Simulation summary

## Sr₂TiTaO₆ (space group P4/mmm)
optB88-vdW results
average DOS within approximately ±0.2 eV of the Fermi level: 0.218 states/eV per atom

## NbMoTe₄ (space group Cm)
rev-vdW-DF2 results
average DOS within approximately ±0.2 eV of the Fermi level: 0.622 states/eV per atom

## Ti₄VCN₄ (space group Immm)
DFT-LDA results
average DOS within approximately ±0.2 eV of the Fermi level: 0.469 states/eV per atom

## NbCrN₂ (space group P6̄m2)
WC results
average DOS within approximately ±0.2 eV of the Fermi level: 0.682 states/eV per atom
average electron speed at the Fermi level: 2.258 10⁵ m/s
spin polarization near the Fermi level: 44.86 %
maximum local spin moment: 0.599 μB

## VSnS₄ (space group Cmmm), at 3 GPa
DFT (PBEsol) results
average DOS within approximately ±0.2 eV of the Fermi level: 0.364 states/eV per atom
spin polarization near the Fermi level: 59.86 %
maximum local spin moment: 1.069 μB

## GeInSbSe₄ (space group I4̄m2)
DFT (PBE) results
remark: doubtful
average DOS within approximately ±0.2 eV of the Fermi level: 0.145 states/eV per atom

## RuCu₃ (space group Cmmm)
DFT (PBE) results
remark: doubtful
average DOS within approximately ±0.2 eV of the Fermi level: 0.392 states/eV per atom

## HfSSe (space group P6̄m2)
rVV10 results
remark: doubtful
average DOS within approximately ±0.2 eV of the Fermi level: 0.150 states/eV per atom

## ordered NiGe₀.₅Si₀.₅ (space group Pmn2₁), -1.5% uniaxial strain along [100]
DFT (PBE) results
average DOS within approximately ±0.2 eV of the Fermi level: 0.287 states/eV per atom
strain energy: 0.748 meV atom⁻¹
σ_uniaxial (tensile > 0): -0.823 GPa

## InAlAs2 (space group Amm2), on the lattice of InAlSb2
r2SCAN meta-GGA results
average DOS within approximately ±0.2 eV of the Fermi level: 0.415 states/eV per atom
average electron speed at the Fermi level: 6.083 10⁵ m/s

## Ti₃Nb₂Ru₅ (space group P2/m), +0.8% uniaxial strain along [100]
r2SCAN meta-GGA results
average DOS within approximately ±0.2 eV of the Fermi level: 0.635 states/eV per atom
strain energy: 0.712 meV atom⁻¹
σ_uniaxial (tensile > 0): 2.096 GPa

## Sn₂SbBr (space group Amm2), at 1.5 GPa
r2SCAN meta-GGA results
average DOS within approximately ±0.2 eV of the Fermi level: 0.282 states/eV per atom
average electron speed at the Fermi level: 5.786 10⁵ m/s

## AgLiO (space group P6₃/mmc), on the lattice of NaLiO
WC results
remark: doubtful
average DOS within approximately ±0.2 eV of the Fermi level: 0.135 states/eV per atom

## TaGeSi (space group Fdd2), +0.5% uniaxial strain along [100]
DFT (PBEsol) results
average DOS within approximately ±0.2 eV of the Fermi level: 0.346 states/eV per atom
strain energy: 0.390 meV atom⁻¹
σ_uniaxial (tensile > 0): 1.605 GPa

## CaZn2Sb2 (space group I4/mmm), at 4 GPa
PBE+D3 results
average DOS within approximately ±0.2 eV of the Fermi level: 0.340 states/eV per atom

## PbMoSe₄ (space group P3m1), on the lattice of SnMoSe4
rev-vdW-DF2 results
average DOS within approximately ±0.2 eV of the Fermi level: 0.736 states/eV per atom

## Ni₆InAs (space group P4/mmm), +2.4% biaxial strain in the (100) plane, other dimensions held
DFT (PBEsol) results
remark: doubtful
average DOS within approximately ±0.2 eV of the Fermi level: 0.631 states/eV per atom

## ScTaMo₂ (space group P2/m), +2% biaxial strain in the (001) plane
revTPSS results
average DOS within approximately ±0.2 eV of the Fermi level: 1.009 states/eV per atom
average electron speed at the Fermi level: 3.956 10⁵ m/s

## TiWCo₄ (space group F4̄3m)
DFT (PBE) results
average DOS within approximately ±0.2 eV of the Fermi level: 1.595 states/eV per atom
spin polarization near the Fermi level: -9.62 %
maximum local spin moment: 0.291 μB

## Ti₂W₃Cu (space group C2), at 12 GPa
DFT-LDA results
average DOS within approximately ±0.2 eV of the Fermi level: 0.983 states/eV per atom

## ordered WGe₀.₅Si₁.₅ (space group Cm), -3.6% biaxial strain in the (001) plane
AM05 results
average DOS within approximately ±0.2 eV of the Fermi level: 0.135 states/eV per atom

## TiCo₂Bi (space group Fm3̄m)
DFT (PBEsol) results
average DOS within approximately ±0.2 eV of the Fermi level: 1.336 states/eV per atom
average electron speed at the Fermi level: 1.405 10⁵ m/s
spin polarization near the Fermi level: -64.36 %
maximum local spin moment: 0.882 μB

## PdFeGaAl (space group P4mm)
DFT (PBE) results
remark: doubtful
average DOS within approximately ±0.2 eV of the Fermi level: 0.269 states/eV per atom

## TaMoS4 (space group P-6m2), +2% biaxial strain in the (0001) plane, other dimensions held
PBE+D3(BJ) results
average DOS within approximately ±0.2 eV of the Fermi level: 0.400 states/eV per atom
strain energy: 11.47 meV atom⁻¹
avg. in-plane stress (+ = tension): 5.098 GPa

## Au₃Bi₂ (space group P3̄m1)
r2SCAN meta-GGA results
average DOS within approximately ±0.2 eV of the Fermi level: 0.482 states/eV per atom

## ordered Sn₀.₅Si₀.₅InO₃ (space group I4/m)
r2SCAN meta-GGA results
average DOS within approximately ±0.2 eV of the Fermi level: 0.282 states/eV per atom

## Ga₄N₃As (space group Pmm2), +2.25% shear strain between [010] and [100]
r2SCAN meta-GGA results
average DOS within approximately ±0.2 eV of the Fermi level: 0.077 states/eV per atom

## TiNbMo2 (space group Imm2), +0.8% biaxial strain in the (001) plane
DFT (PBEsol) results
average DOS within approximately ±0.2 eV of the Fermi level: 0.888 states/eV per atom
strain energy: 1.651 meV atom⁻¹
avg. in-plane stress (+ = tension): 2.205 GPa

## rock salt HfN (space group Fm3̄m)
PBEsol+SOC results
average DOS within approximately ±0.2 eV of the Fermi level: 0.295 states/eV per atom
average electron speed at the Fermi level: 10.83 10⁵ m/s

## MnFePtPd (space group P4mm)
DFT-LDA results
remark: not the ground state
average DOS within approximately ±0.2 eV of the Fermi level: 0.865 states/eV per atom
average electron speed at the Fermi level: 3.471 10⁵ m/s
spin polarization near the Fermi level: -27.07 %
maximum local spin moment: 3.439 μB

## Hf₂Sn₂PI (space group P4mm)
DFT-LDA results
remark: doubtful
average DOS within approximately ±0.2 eV of the Fermi level: 0.270 states/eV per atom

## CoTi (space group Pm3̄m), at 6 GPa
revPBE results
average DOS within approximately ±0.2 eV of the Fermi level: 1.432 states/eV per atom